Calculated properties

Crystal & Space group & Method & Bandgap calculated with spin–orbit coupling (SOC) [eV] \\
\hline
BaYbMnSe3 & Cmcm & r2SCAN+rVV10 & 0.00 \\
Sr2Ca3Pt4 & P21/c & r2SCAN & 0.00 \\